compound	symmetry	method	result
Fr₂AuCl₄	P4/mmm	r2SCAN+rVV10 shifted to the HSE06 gap	refractive index perpendicular to the c axis at 589 nm 1.54; refractive index n_c at 589 nm 1.63
BaB₂S₆	Cmce	r2SCAN shifted to the HSE06 gap	n_a(589 nm) 2.34; index of refraction for b-polarized light (589 nm) 2.28; refractive index n_c at 589 nm 2.26